{"compound": "gaseous Re(NMe2)⁺", "system": "sextet, cation of: (dimethylamido)rhenium", "method": "r2SCAN-D4//ωB97X-D3(BJ)", "remark": "a ground state's spin is unsure", "E_elec(S = 3/2) − E_elec(S = 5/2) [eV]": 0.29}
{"compound": "hydroxylated monoclinic ZrO2 (-111) surface with a bridging OH density of 4.5 nm⁻²", "system": "reaction C4H12NOSi* + H2O → C4H13NOSi + OH* at a full inhibitor layer of bis(dimethylamino)dimethylsilane (bound by SiMe2(NMe2)2 + H* → SiC4H12N* + C2H7N; 2.3 per nm²), 1.33 nm² cell, gas at 10 Pa", "method": "transition-state theory on optB88-vdW//r2SCAN+rVV10", "remark": "r2SCAN+rVV10 missed its lab check on layers' densities and losses; a higher saddle may lie on the way", "log10 of the site-normalised net rate (s⁻¹) at 150 °C, parallel reactions not considered": -6.2, "log10 of the site-normalised net rate (s⁻¹) at 250 °C, parallel reactions not considered": -4.5, "log10 of the site-normalised net rate (s⁻¹) at 350 °C, parallel reactions not considered": -3.7, "log10 of the site-normalised net rate (s⁻¹) at 450 °C, parallel reactions not considered": -3.1}
{"compound": "perovskite SrTiO3 with 2 La for Sr and 1 Sr vacancy in 8 formula units", "system": "lowest arrangement found, stress-free, space group P-4m2, pseudocubic axes a ≤ b ≤ c, single domain at 0 K and fixed strain", "method": "DFT (LDA)", "remark": "the same calculation in r2SCAN+rVV10 missed its lab check; omits the quantum motion that keeps real SrTiO3 non-polar", "c-axis relative permittivity between −1 and +1 MV/cm": 169, "induced dipole moment per unit volume along c in a 1 MV/cm field [μC/cm2]": 14.86, "Wst (1 MV/cm, E ∥ c) [J/cm³]": 6.40}
{"compound": "gas-phase reaction InCl3 + HF → InFCl2 + HCl", "method": "transition-state theory on PBE0-D3(BJ)//ωB97M-V", "remark": "not checked against measurements; the saddle lies below the separated products; the barrier from the reactants' complex may be much higher", "log10 of the pseudo-first-order rate constant in s⁻¹ at 100 Pa of co-reactant and 200 °C": 1.1, "log10 of the pseudo-first-order rate constant in s⁻¹ at 100 Pa of co-reactant and 300 °C": 2.2, "log10 of the pseudo-first-order rate constant in s⁻¹ at 100 Pa of co-reactant and 400 °C": 2.6}
{"compound": "SiC", "space_group": "F-43m", "system": "in shear on (111) along [-1-12], other stresses relaxed", "method": "DFT (r2SCAN)", "lowest Christoffel eigenvalue ρv² over all propagation directions at 28% shear strain [GPa]": -0.9}
{"compound": "α-Al2O3", "space_group": "R-3c", "system": "Cd on Al's site, in its lowest form at each charge", "method": "HSEsol", "remark": "not checked against measurements", "algebraically smallest eigenvalue of Pij, the elastic dipole tensor, in the -1 charge state with EF at the valence-band edge (positive if the crystal expands) [eV]": 10.1, "middle of the three eigenvalues of the elastic dipole P, charge state q = -1, Fermi level pinned at the VBM, P > 0 for expansion [eV]": 24.8, "maximum principal elastic dipole, charge -1, EF − E_VBM = 0 (positive for expansion) [eV]": 24.8}
{"compound": "free-standing (011) slab of polar orthorhombic (Pca21) HfO2 with 8 cation layers", "system": "polar axis c, 1×2 cell, with 1 × (F⁻ added on the positive face and O replaced by F on the negative face) per 74 Å² cell", "method": "r2SCAN+rVV10", "remark": "not checked against measurements", "fraction of the bulk polar displacement present at the slab centre, along the bulk polar direction [%]": 60, "abs. IP polar displacement, cations vs. anions, film center [Å]": 0.108, "cation off-centring towards the positive face, measured relative to the anions at the film centre [Å]": 0.138}
{"compound": "single Ir atom on freestanding 1H-MoSe2 monolayer with one Se vacancy in the top Se layer", "method": "rev-vdW-DF2 on r2SCAN+rVV10 geometries", "remark": "not checked against measurements; from below, a trap on the path costs more to leave", "Eb(top→bottom) through the sheet, referenced to the landing site [eV]": 3.16, "permeation barrier through the sheet from the lower side, relative to the adsorption site where the atom lands [eV]": 0.45}
{"compound": "SiCl2I(ads) → SiClI(ads) + Cl(ads) on Si-terminated PtSi(011) (axes b < a < c)", "method": "r2SCAN+rVV10//rev-vdW-DF2", "remark": "the same calculation in rev-vdW-DF2 missed its lab check", "energy barrier for the surface reaction from the adsorbed initial state [eV]": 0.45}
{"compound": "Al/Ru-terminated RuAl(110) slab with B substituted for one of its top-layer Ru atoms", "system": "B relaxes off the site", "method": "r2SCAN+rVV10 on rescaled rev-vdW-DF2 geometries", "remark": "the same calculation in rev-vdW-DF2 missed its lab check on pure metals; the slab may have a lower magnetic state", "substitutional incorporation energy (B source: gaseous BH3 minus 3/2 H2, Ru sink: crystalline Ru) [eV]": -0.17, "solute segregation energy (zero at the corresponding site 4.2 Å deep, negative where this site is more stable) [eV]": -1.50}
{"compound": "first transition state (TS1) for aqueous Si-O scission in the SiO2 model cluster Si(OH)2F-OSiH3 by HF in the presence of H3O⁺", "system": "3 further explicit waters, etchant at 1 mol/L, its parts already together, associative path; at this point: Si-F forms and H transfer", "method": "B3LYP-D4/C-PCM", "interatomic distance r(Si-O) for the bond to the departing group [Å]": 1.617, "magnitude of the imaginary wavenumber [cm^-1]": 241, "silicon–fluorine separation along the forming bond [Å]": 2.251, "forming bond–leaving group bond angle [deg]": 83}
{"compound": "H-terminated Si(100)-(2×1) (one H per dimer atom)", "system": "band of the antisymmetric deformation of CH3 bonded to Al (4 modes per cell) at the reacting site after the step Si-H* + AlMe3 → Si-AlMe2* + CH4, 1.2 nm² cell", "method": "r2SCAN+rVV10", "remark": "not checked against measurements; this method's intensities are noisy on Si and Ge, and weak ones by twofold or more; the product may have lower forms", "infrared band strength per cell for out-of-plane polarisation [km/mol]": 6.0}
{"compound": "bare TiN (100) substrate", "system": "surface Ti atom (bonded to 5 N, and to Cl of the adsorbate; 0.1 Å below the adsorbate-free surface's top heavy atom; one of 3 alike) beside intact adsorbed BCl3, coverage 0.86 per nm²", "method": "r2SCAN ΔSCF on r2SCAN+rVV10 geometries", "remark": "its lab check passed, but had no case like this; its calibration, in a metal, may not carry over", "Ti 2p3/2 core-electron binding energy (CEBE) from EF on a scale anchored to one measured line [eV]": 454.78}
{"compound": "the 180° domain wall on (100) in polar orthorhombic (Pca21) Zr0.75Hf0.25O2", "system": "with the tetragonal pattern kept and the polar layers in register, cations ordered with one Hf in each 12-atom cell", "method": "r2SCAN+rVV10", "remark": "not checked against measurements; the cell's two walls differ", "γDW [mJ/m²]": 232.5, "rigid-wall hopping barrier for one step, O staying in its cation tetrahedron [mJ/m²]": 93.2, "critical field for rigid domain-wall motion at 0 K with oxygen remaining in its cation tetrahedron [MV/cm]": 6.5}
{"compound": "α-cristobalite SiO2(101) with 4.9 single silanols per nm²", "system": "surface O atom (bonded to Si, and to Al of the adsorbate; 0.3 Å below the adsorbate-free surface's top heavy atom) beside the adsorbed product of the step O-AlEt2* + H2O → O-AlEt(OH)* + C2H6 (earlier: AlEt3 monomer binds at O-H and loses Et as C2H6), coverage 0.61 per nm²", "method": "r2SCAN ΔSCF on r2SCAN+rVV10 geometries", "remark": "its lab check passed, but had no case like this; the product may have lower forms", "BE(O 1s) relative to E_vac of the surface prior to adsorption (single-line experimental calibration) [eV]": 536.76, "EB(O 1s) − EB(substrate O 1s) [eV]": -1.21, "initial-state component of the O 1s binding energy shift with respect to the substrate line [eV]": -1.15, "O 1s XPS shift due to final-state effects, measured from the substrate's own peak [eV]": -0.06}
{"compound": "reaction MoO2(acac)2(g) + 4/3 O3(g) → Mo(s) + 10 CO(g) + 7 H2(g)", "system": "acac: acetylacetonate", "method": "optB88-vdW//rev-vdW-DF2", "remark": "this method missed its lab check, putting depositions too far uphill", "ΔEel for the reaction [eV]": 5.33, "ΔrG at 200 °C, pi = 1 bar for every gas [eV]": -6.68, "ΔrG at 300 °C, pi = 1 bar for every gas [eV]": -8.77, "ΔrG at 400 °C, pi = 1 bar for every gas [eV]": -10.86}